{"formula": "cubic diamond (carbon)", "case": "silicon–sulfur complex (Si_C–S_C), charge -1, spin 1/2, about Cs symmetry, nucleus: C with 3 C at 1.50 Å and 1 S at 1.97 Å, with the most spin", "xc": "DD-PBE0 on HSE06 geometries", "isotropic ¹³C hyperfine coupling constant [MHz]": 194, "anisotropic ¹³C HFC A_aniso (A∥ = A_iso + 2A_aniso) [MHz]": 38.7, "site spin magnetisation (Voronoi-cell integration) [electrons]": 0.330}
{"formula": "4H-SiC", "sg": "P63mc", "case": "C on Si's site next to N on C's site, 4H polytype, charge 0, spin 1/2, on the hexagonal site of C and the quasi-cubic site of Si, about Cs symmetry, nucleus: C with 1 C at 1.57 Å and 3 Si at 1.90 to 1.95 Å, 1.57 Å from the atom with the most spin, mean of 2 alike", "xc": "PBEsol on HSE06 geometries", "isotropic ¹³C hyperfine coupling constant [MHz]": -12.5, "anisotropic ¹³C HFC A_aniso (A∥ = A_iso + 2A_aniso) [MHz]": 2.53, "site spin magnetisation (Voronoi-cell integration) [electrons]": 0.029}